r2SCAN+rVV10 run on CoMn3P3 (C2/m, No. 12) finished: largest atomic magnetic moment = 3.26 μ_B, magnetic polarization J = 0.49 T, absolute spin polarisation at the Fermi level = 11 %, lowest energy among non-FM spin configurations, referenced to FM = -34 meV per magnetic atom
the RPA on formation and cohesion (on r2SCAN's orbitals) run on LiI (P63/mmc, No. 194) finished: RPA-calculated E_form = -1.41 eV atom⁻¹, RPA atomization energy per atom = 2.72 eV atom⁻¹; vs experiment: LiI (Fm-3m): formation enthalpy -270.41 kJ/mol (298.15 K), cohesive energy 536.62 kJ/mol (298 K)